First-principles data

Compound & Space group & Case & Theory & Remark & Surface energy [J/m2] \\
\hline
Nd2Pt2O7 & Fd-3m & (111) surface & r²SCAN & may be polar & 1.53 \\
TlHClF & Ima2 & (112) surface & r2SCAN+rVV10 & - & 0.27 \\
Y3ZnN & Pnma & (101) surface & r²SCAN & - & 1.26 \\
CsPrMnTe$_3$ & Cmcm, no. 63 & (130)-oriented surface & r2SCAN+rVV10 & - & 0.38 \\